At the PET-MAD-S 1.6+D3(BJ) (machine-learned potential) level, Ga2In4Se5S (space group P3m1) (under uniaxial strain of +1.2% in the [1-100] direction) shows an average volume per atom of 27 A^3/atom.
According to MACE-MPA-0 (machine-learned potential), AlNiPdHf (space group F-43m) has an average volume per atom of 15 A^3/atom.
According to HSE06 hybrid DFT, GaNb3N (space group Cmcm) (+1.6% (001) biaxial strain) has an average volume per atom of 15 A^3/atom.
According to DFT (PBEsol), RuTaK2O6 (space group Fm-3m) (remark: not the ground state; doubtful) has an average volume per atom of 12 A^3/atom.